{"compound": "a single Ta adatom on Os(0001)", "method": "RPBE", "remark": "the same calculation in r2SCAN+rVV10 missed its lab check on barriers", "lowest-barrier direction's hop activation energy [eV]": 0.561}
{"compound": "Ge adatom on bare InAs(110)", "method": "HSE06//r2SCAN+rVV10", "remark": "the same calculation in r2SCAN+rVV10 missed its lab check on barriers", "lowest-barrier direction's hop activation energy [eV]": 0.493, "second-lowest directional hopping barrier for surface diffusion [eV]": 0.877}
{"compound": "lone Sb ad-atom on Pd(100)", "method": "r2SCAN+rVV10", "remark": "this method missed its lab check on barriers; the slab's magnetism may be an artefact", "lowest-barrier direction's hop activation energy [eV]": 1.229, "exchange diffusion barrier with a surface atom [eV]": 1.010}
{"compound": "lone Co ad-atom on Al(110)", "method": "RPBE", "remark": "the same calculation in r2SCAN+rVV10 missed its lab check on barriers; the adatom is metastable, as it's lower once it enters or rearranges the surface", "lowest-barrier direction's hop activation energy [eV]": 0.692, "second-lowest directional hopping barrier for surface diffusion [eV]": 1.449, "exchange diffusion barrier with a surface atom [eV]": 0.413}
{"compound": "single Mo atom adsorbed on the Ag(111) surface at a biaxial tensile strain of 1.5%", "method": "r2SCAN+rVV10", "remark": "not checked against measurements", "lowest-barrier direction's hop activation energy [eV]": 0.037}
{"compound": "single Ga adatom on 1L h-BN", "method": "HSE06//r2SCAN+rVV10", "remark": "the same calculation in r2SCAN+rVV10 missed its lab check on barriers", "lowest-barrier direction's hop activation energy [eV]": 0.013}
{"compound": "V on graphene (one adsorbed atom)", "method": "DFT (PBEsol)", "remark": "the same calculation in r2SCAN+rVV10 missed its lab check on barriers; a closer site of lower spin may have been missed", "lowest-barrier direction's hop activation energy [eV]": 0.368}
{"compound": "isolated Ti adatom on Au(111) under 3% biaxial compressive strain", "method": "DFT (PBEsol)", "remark": "not checked against measurements; the adatom is metastable, as it's lower once it enters or rearranges the surface", "lowest-barrier direction's hop activation energy [eV]": 0.023, "exchange diffusion barrier with a surface atom [eV]": 0.489}